We ran mBEEF on WTa3Co7Cu (P3m1) and found that its calculated band gap is 0.00 eV.
When CuNCO (P2_1/m, No. 11) (+1.5% (001) biaxial strain) is calculated with HSE06+D3 (remark: doubtful), the harmonic mean of the directional hole effective masses is 1.730 mₑ.
We ran PET-MAD-S 1.6 (machine-learned potential) on Ga2InP2As (Pmm2) and found that its G_Hill is 39.49 GPa, its VRH Young's modulus is 99.31 GPa, its Poisson's ratio (Voigt–Reuss–Hill average) is 0.257, its theoretical Vickers hardness (Hv, empirical model) is 5.963 GPa, its longitudinal sound velocity vl (polycrystalline) is 5.050 km s⁻¹ and its isotropic aggregate VS is 2.887 km s⁻¹.
When Si2C3 (R3m, No. 160) (at a pressure of 2 GPa) is calculated with r2SCAN (remark: doubtful: the cell's symmetry or starting geometry may have kept it from a lower structure), the density of states within about 0.2 eV of the Fermi energy is 0.121 states/eV per atom.